DFT results

| Crystal | Symmetry | Case | measured | Method | Result |
|---|---|---|---|---|---|
| MoSi7C8 | No. 160 | +0.5% axial strain in the [0001] direction | - | GGA-PBEsol | density of states within about 0.4 eV of the Fermi level 0.122 states/eV per atom; energy relative to the unstrained cell 0.418 meV/atom; uniaxial stress, positive in tension 2.537 GPa |
| ordered W0.75Mo0.25O3 | No. 25 | ε_biax = -4.5% in the (001) plane | - | HSE06@PBE | calculated band gap 1.89 eV |
| Ga5AlN6 | No. 156 | - | - | GFN1-xTB (tight binding) | volume 12.9 Å³ per atom |
| Co | No. 225 | - | saturation moment per atom = 1.7 μB (fcc, approximate value) | LDA | net magnetic moment 1.49 μB per atom |